Within PET-MAD-S 1.6+D3(BJ) (machine-learned potential), GaGeS$_{3}$ (space group P$\bar{3}$1m) is found to have a mean atomic volume of 20.3 A^3/atom. P substituting for S in K2MoO3S (space group P-1) (1 in 4) was studied in r2SCAN, where its total magnetization of the cell equals 1 μB and its maximum local spin moment equals 0.431 μB. A (110) slab of Co$_{3}$Pt$_{2}$Al (~8 Å thick ({110} of the parent tetragonal lattice), outermost Al replaced by Mn) was studied in SOGGA, where its electron work function equals 4.98 eV. Within LDA, SrMg$_{2}$AsP (space group Cmmm) is found to have a calculated band gap E$_{g}$ of 0.49 eV.